Simulation summary

RPBE against the same mixture relaxed again gives ZrNb$_3$C$_4$ in R-3m (compare: mixture) a RPBE formation energy with respect to the mixture of competing phases of 31 meV atom⁻¹.